Pt3S2O2 (space group P4232, no. 208) / r2SCAN (remark: doubtful: the cell and its end members may not have kept one structure) / mixing energy relative to Pt3O4 and Pt3S4 in the Pm-3n structure: 237.4 meV atom⁻¹